Calculated properties

crystal; symmetry; method; result
tetragonal GaSnBi; I4mm; r2SCAN+rVV10; formation enthalpy 0.18 eV per atom
rhombohedral Ba₂HfIrO₆; R3̄m; DFT (r2SCAN); "Bader volume averaged over Ba sites 22.6 Å^3; Bader volume averaged over Hf sites 9.8 Å^3; Bader volume averaged over Ir sites 11.8 Å^3; Bader volume averaged over O sites 13.0 Å^3"
monoclinic Ac₂SnBr₈; C2/m; r2SCAN+rVV10; V/N 33.9 Å³ per atom
orthorhombic C₂H₂Cl₂N₂PbS₂; P2₁2₁2₁; r2SCAN+rVV10 shifted to the HSE06 gap; "RI (long-wavelength limit) 2.10; electronic contribution to the dielectric constant 4.39; refractive index at 589 nm 2.19; optical birefringence (λ → ∞) 0.205; birefringence at 589 nm 0.252; V-number 16"